DFT results

the (11-20) AlIn3N3P surface (space group #156) (7.1 Å thick film) was studied in HSE12 (remark: doubtful: this k-mesh is coarse for a metal), where its ionization energy equals 5.53 eV.

Within r²SCAN+D3(BJ), a neutral missing tellurium atom (v_Te) (site 3 of 6) in Sc2Te3 (space group #2) (40-atom cell, Sc-rich growth conditions) is found to have a formation energy E_f of 1.15 eV.

CsNaTlBi (space group R3m) was studied in DFT (r2SCAN), where its average volume per atom equals 41.4 Å^3/atom.

Co4Ni (space group Immm) was studied in PET-OMat-S (machine-learned potential), where its formation energy equals 0.01 eV/atom.

Within hybrid DFT (HSE06), Mg6O2S3SeTe2Zn2 (space group #25) (remark: doubtful: it includes the strain energy of another functional's geometry) is found to have a mixing energy relative to Zn8S3O2SeTe2 and Mg8S3O2SeTe2 in the Pmm2 structure of 47.18 meV per atom.

Within DFT (PBEsol), the (1 0 0) FOPu surface (space group #129) (9.8 Å thick film) (remark: doubtful) is found to have a N(E) within ~0.2 eV of EF of 1.595 states/eV per atom and a spin polarisation near the Fermi level of 100 %.

Within DFT (r2SCAN), a neutral nickel-on-platinum antisite (Ni_Pt) in Cu6NiPt (space group #12) (32-atom cell, chemical potentials of the pure elements) is found to have a formation energy E_f of 0.74 eV.

Within hybrid DFT (HSE06), the (11-20) ordered MgSe0.25Te0.75 surface (space group #160) (6.7 Å thick film) is found to have a surface energy of 0.38 J/m^2.

Within DFT (PBEsol), Sb substituting for Sn in SrMgAlSn2 (space group I-4m2) (1 in 10) is found to have an energy of substitution of -0.22 eV.

Within DFT (r2SCAN), the (1 0 0) AlGa3Zr3 surface (space group #12) (9.7 Å thick film) is found to have a work function Φ of 3.75 eV.

A nanosheet of PtTe2 (space group #186) (4-layer-thick film) was studied in HSE06+D3(BJ), where its N(E) within ~0.2 eV of EF equals 0.189 states/eV per atom.

A neutral missing gallium atom (v_Ga) in GaN (space group #136) (cell size N_atoms = 32) was studied in r²SCAN+rVV10, where its total spin magnetic moment of the cell equals 3 μ_B and its largest local magnetic moment (spin contribution) equals 0.583 μ_B.